crystal	symmetry	method	remark	ΔE_mix vs. P3m1 B₂NP and P3m1 B₂NAs [meV atom⁻¹]
B₆N₃AsP₂	#157	MS2	doubtful: it includes the strain energy of another functional's geometry	-1.503